First-principles data

## t-hafnia, silicon substitutional on hafnium
DFT (r2SCAN) results
remark: this charge state isn't settled
silicon Bader net charge at a total defect charge of +4: 3.29 e
silicon Bader net charge at a total defect charge of 0: 3.30 e
silicon Bader net charge at a total defect charge of -2: 3.29 e